{"formula": "ordered Hf0.5Ti0.5B2", "sg": "P6/mmm", "xc": "r2SCAN", "electronic density of states near the Fermi level (within about 0.2 eV) [states/eV per atom]": 0.120}
{"formula": "Nb3VC2N2", "sg": "R3m", "case": "using the Hf3VC2N2 cell parameters", "xc": "r2SCAN", "electronic density of states near the Fermi level (within about 0.2 eV) [states/eV per atom]": 0.487}
{"formula": "AgZn3B", "sg": "P6/mmm", "case": "at 6 GPa", "xc": "BLYP", "remark": "doubtful", "electronic density of states near the Fermi level (within about 0.2 eV) [states/eV per atom]": 0.193}
{"formula": "Co4AlGe3", "sg": "R3", "xc": "optB88-vdW", "electronic density of states near the Fermi level (within about 0.2 eV) [states/eV per atom]": 0.697, "spin polarisation near the Fermi level [%]": -51.30, "maximum local spin moment [Bohr magnetons]": 0.305}
{"formula": "TaWMoS6", "sg": "P3m1", "case": "+1.5% biaxial strain in the (0001) plane", "xc": "vdW-DF-cx", "electronic density of states near the Fermi level (within about 0.2 eV) [states/eV per atom]": 0.274}
{"formula": "Li4NiPdAs4", "sg": "C2/m", "case": "(001) biaxial strain, ε = +1%", "xc": "LDA", "electronic density of states near the Fermi level (within about 0.2 eV) [states/eV per atom]": 0.208, "elastic strain energy [meV atom⁻¹]": 1.274, "average in-plane normal stress (+ tensile, − compressive) [GPa]": 1.234}
{"formula": "Pb2Si", "sg": "Imm2", "case": "[100] axis strained uniaxially by -1.5%", "xc": "PBE", "electronic density of states near the Fermi level (within about 0.2 eV) [states/eV per atom]": 0.208, "elastic strain energy [meV atom⁻¹]": 0.387, "uniaxial stress σ (positive in tension) [GPa]": -0.366}
{"formula": "ZrV3Si4", "sg": "Pmm2", "xc": "PBE", "electronic density of states near the Fermi level (within about 0.2 eV) [states/eV per atom]": 0.754}
{"formula": "PdNiIn3", "sg": "P3m1", "case": "[0001] axis strained uniaxially by -1.5%", "xc": "PBEsol", "electronic density of states near the Fermi level (within about 0.2 eV) [states/eV per atom]": 0.314, "uniaxial stress σ (positive in tension) [GPa]": -2.700}
{"formula": "InHgO", "sg": "P4/mmm", "case": "using the InNaO cell parameters", "xc": "WC", "electronic density of states near the Fermi level (within about 0.2 eV) [states/eV per atom]": 0.361}
{"formula": "NiCu2Sn", "sg": "P-6m2", "xc": "PBEsol", "electronic density of states near the Fermi level (within about 0.2 eV) [states/eV per atom]": 0.601, "mean Fermi speed [10⁵ m/s]": 5.650}
{"formula": "bcc bismuth", "xc": "PBE", "electronic density of states near the Fermi level (within about 0.2 eV) [states/eV per atom]": 0.678, "mean Fermi speed [10⁵ m/s]": 13.15, "ΔE (vs. R-3m phase) [meV atom⁻¹]": 139.5}